Simulation summary

Compound  Symmetry  System  Theory  Result
LaYNi4Ga2  P-6m2  +2.4% (0001) biaxial strain  LDA  density of states within about 0.2 eV of the Fermi level 0.590 states/eV per atom; energy relative to the unstrained cell 12.83 meV/atom; mean in-plane stress, positive in tension 5.323 GPa
SnZn4Te5  R-3m  -  PBEsol  density of states within about 0.2 eV of the Fermi level 0.209 states/eV per atom
HfCrN  P4/nmm  uniaxial ε_[001] = +2%, ε⊥ = 0  rMS-RPBEl  density of states within about 0.2 eV of the Fermi level 0.480 states/eV per atom; energy relative to the unstrained cell 5.092 meV/atom; uniaxial stress, positive in tension 7.416 GPa
cubic Laves phase ZrNi2  -  -  PBEsol  density of states within about 0.2 eV of the Fermi level 1.049 states/eV per atom